First-principles data

Task: estimate the PBEsol result for the (010) surface of Ti3Ir2NiIn2Al (Amm2) (6.3 Å film).
Answer: γ_surf 2.0 J m-2

Q: What does PBEsol give for the YRhPO(100) surface (P4/nmm) (11.7 Å film)?
A: The γ_surf is 1.3 J m-2.

Task: estimate the PET-OMat-S (machine-learned potential) result for the Zr₂Ni₂Sn(100) surface (P4₂/mnm) (3.5 Å film).
Answer: γ_surf 1.7 J m-2

Task: estimate the SevenNet-l3i5 (machine-learned potential) result for the MgRuIrGe(110) surface (F4̄3m) (8.5 Å film).
Answer: γ_surf 1.5 J m-2

Q: What does PBEsol give for the TaCrAlC(101̄0) surface (P6₃mc) (10.3 Å film)?
A: The γ_surf is 3.1 J m-2.

Q: What does r2SCAN give for the (001) surface of AlNbO4 (P2/c) (4.9 Å film)?
A: The γ_surf is 1.3 J m-2.

Q: What does PBEsol give for the (110) surface of TiNi4 (I4/m) (11.9 Å film)?
A: The γ_surf is 2.8 J m-2.

Q: What does HSEsol give for the TiV₅(110) surface (C2/m) (14.5 Å film) (remark: doubtful: it includes the strain energy of another functional's geometry)?
A: The γ_surf is 2.5 J m-2.

Task: estimate the HSE03 result for the (110) surface of Y3CoTe (P21/m) (13.8 Å film) (remark: doubtful: it includes the strain energy of another functional's geometry).
Answer: γ_surf 1.1 J m-2

Q: What does r2SCAN give for the (10-10) surface of CsKNa2Te2 (P-3m1) (13.9 Å film)?
A: The γ_surf is 0.5 J m-2.

Task: estimate the MACE-MPA-0 (machine-learned potential) result for the BeHgZn₂S₄(112̄0) surface (R3m) (3.8 Å film).
Answer: γ_surf 0.2 J m-2

Task: estimate the HSE06 result for the La₂PtPd₂(010) surface (Immm) (13.3 Å film) (remark: doubtful: it includes the strain energy of another functional's geometry).
Answer: γ_surf 0.9 J m-2